First-principles data

| crystal | symmetry | case | functional | result |
|---|---|---|---|---|
| SnZr2S5Se | P3m1 | under 3 GPa | rVV10 | wavenumber of the lowest-lying optical phonon at the Brillouin zone centre (negative if imaginary) 33.22 cm-1 |
| Al2Be2Si2P5N | P1 | -3.6% uniaxial deformation along [100] | DFT-PBEsol | wavenumber of the lowest-lying optical phonon at the Brillouin zone centre (negative if imaginary) 114.6 cm-1 |
| Pt2Nb | Immm | - | PET-OMAD-S (machine-learned potential) | wavenumber of the lowest-lying optical phonon at the Brillouin zone centre (negative if imaginary) 101.9 cm-1 |
| HfSr2O3F2 | P4/nmm | - | DFT-PBEsol | wavenumber of the lowest-lying optical phonon at the Brillouin zone centre (negative if imaginary) -25.14 cm-1; ε_∞ (isotropic average) 3.260; polarization-averaged long-wavelength refractive index 1.806; birefringence n_∥ − n_⊥ relative to the optic axis -0.066 |